Calculated properties

methylated amorphous SiO2 (a model of SiOCH), with 2.8 Si-CH3 and 1.4 OH per nm², carrying the product of O-H* + Mo(PhEt)2 → O-Mo(PhEt)(PhEt·H)*, reaction Mo(PhEt)(PhEt·H)* + H2 → MoH(PhEt)(PhEt·H)* + H* (with that H on an atom that held the fragment), 1.45 nm² slab cell, gas phase at 10 Pa by transition-state theory on rev-vdW-DF2//r2SCAN+rVV10 (remark: not checked against measurements; a by-product's leaving isn't counted; a lower path may exist; a product has no bond to the surface, and might desorb; one patch of a glass that a learned potential made; other bonds change too; the precursor's own reaction is doubtful; the product can fall back, so it assumes a further step that takes 1 s; the slab may have a lower form; with estimated vibrations) => log10 of the net rate per site in s⁻¹, ignoring competing reactions (150 °C) -10.7, log10 of the net rate per site in s⁻¹, ignoring competing reactions (250 °C) -10.5, log10 of the net rate per site in s⁻¹, ignoring competing reactions (350 °C) -10.7, log10 of the net rate per site in s⁻¹, ignoring competing reactions (450 °C) -10.9
amorphous HfO2 film surface with an areal OH density of 6.7/nm², reaction O-H* + HfCp(NMe2)3 → O-Hf(C5H5)(NMe2)2* + HNMe2 (HfCp(NMe2)3 = (cyclopentadienyl)tris(dimethylamido)hafnium) at a full inhibitor layer of acetic acid (bound by AcOH + OH* → C2H3O2* + H2O; 6.7 per nm²), less one molecule per cell,, 1.19 nm² slab cell, gas phase at 10 Pa by transition-state theory on HSE06-D3(BJ)//r2SCAN+rVV10 (remark: not checked against measurements; a surface atom is drawn up, over an unknown barrier; from a constrained structure, not a true saddle; one patch of a glass that a learned potential made; other bonds change too; the inhibitors move aside, over an unknown barrier; the separated products may be too high; the top may be a constrained point on the way into the layer; with estimated vibrations) => log10 of the net rate per site in s⁻¹, ignoring competing reactions (150 °C) -23.9, log10 of the net rate per site in s⁻¹, ignoring competing reactions (250 °C) -20.7, log10 of the net rate per site in s⁻¹, ignoring competing reactions (350 °C) -18.5
bare (100) face of TiN, reaction Mo(CO)6 → Mo(CO)5* + CO* at a full inhibitor layer of 2,2,6,6-tetramethyl-3,5-heptanedione (enol) (bound by Hthd → C11H19O2* + ½ H2; 1.7 per nm²), 1.78 nm² slab cell, gas phase at 10 Pa by transition-state theory on rev-vdW-DF2//r2SCAN+rVV10 (remark: not checked against measurements; an unconfirmed saddle; its electronic state is in doubt; the product can fall back, so it assumes a further step that takes 1 s; with estimated vibrations) => log10 of the net rate per site in s⁻¹, ignoring competing reactions (150 °C) -19.3, log10 of the net rate per site in s⁻¹, ignoring competing reactions (250 °C) -18.6, log10 of the net rate per site in s⁻¹, ignoring competing reactions (350 °C) -18.1
clean Cu(111), reaction [C4H11O3Si]* + HfCp(NMe2)3 → NMe2* + [C4H11O3Si]Hf(C5H5)(NMe2)2* (HfCp(NMe2)3 = (cyclopentadienyl)tris(dimethylamido)hafnium) at a full inhibitor layer of butyltrihydroxysilane (bound by Si(nBu)(OH)3 → SiC4H11O3* + ½ H2; 5.4 per nm²), 1.48 nm² slab cell, gas phase at 10 Pa by transition-state theory on rev-vdW-DF2//r2SCAN+rVV10 (remark: not checked against measurements; a surface atom is drawn up, over an unknown barrier; an inhibitor lifts off the surface, over an unknown barrier; from a constrained structure, not a true saddle; the final products' energy is unknown; the reference layer relaxed to a lower form; with estimated vibrations) => log10 of the net rate per site in s⁻¹, ignoring competing reactions (150 °C) -44.4, log10 of the net rate per site in s⁻¹, ignoring competing reactions (250 °C) -36.5, log10 of the net rate per site in s⁻¹, ignoring competing reactions (350 °C) -31.0
clean Ru(0001), reaction Rh(acac)3 → C15H20O6Rh* + H* (by C-H scission; Rh(acac)3 = tris(acetylacetonato)rhodium) at a full inhibitor layer of aniline (bound by aniline → C6H6N* + ½ H2; 1.9 per nm²), less one molecule per cell,, 1.57 nm² slab cell, gas phase at 10 Pa by transition-state theory on rev-vdW-DF2//r2SCAN+rVV10 (remark: not checked against measurements; assumes that the H is carried off; with estimated vibrations) => log10 of the net rate per site in s⁻¹, ignoring competing reactions (150 °C) 4.1, log10 of the net rate per site in s⁻¹, ignoring competing reactions (250 °C) 4.1, log10 of the net rate per site in s⁻¹, ignoring competing reactions (350 °C) 3.7
clean W(110), reaction [C6H5N]H* + SiH2(NEt2)2 → [C6H5N]SiH2(NEt2)* + HNEt2 (SiH2(NEt2)2 = bis(diethylamino)silane) at a full inhibitor layer of aniline (bound by aniline → C6H6N* + ½ H2; 2.7 per nm²), 1.48 nm² slab cell, gas phase at 10 Pa by transition-state theory on optB88-vdW//r2SCAN+rVV10 (remark: not checked against measurements; an unconfirmed saddle; the separated products may be too high; with estimated vibrations) => log10 of the net rate per site in s⁻¹, ignoring competing reactions (150 °C) -12.7, log10 of the net rate per site in s⁻¹, ignoring competing reactions (250 °C) -10.8, log10 of the net rate per site in s⁻¹, ignoring competing reactions (350 °C) -9.5